Formula  Symmetry  Functional  Result
TaAsPCl13  Cmc21  r²SCAN+rVV10  size of the As NMR quadrupolar coupling CQ 132 MHz; frequency of the uppermost As NQR line 66.0 MHz; EFG Vzz (P) -0.31 ×10²¹ V/m²; asymmetry parameter η of the P EFG tensor 0.70
HfZr3CN3  Pm-3m  DFT (r2SCAN)  calculated band gap 0.00 eV
C12H6N4  P-1  r²SCAN+rVV10  2p orbital population per C atom (occupied states) 2.7; mean energy of the filled carbon 2p states measured from the valence band edge -4.78 eV; 1s orbital population per H atom (occupied states) 0.7; mean energy of the filled hydrogen 1s states measured from the valence band edge -5.70 eV; 2p orbital population per N atom (occupied states) 3.6; mean energy of the filled nitrogen 2p states measured from the valence band edge -2.79 eV
TaPtGa  P6_3/mmc  DFT (r2SCAN)  size of the Ga NMR quadrupolar coupling CQ 34.4 MHz; frequency of the uppermost Ga NQR line 17.2 MHz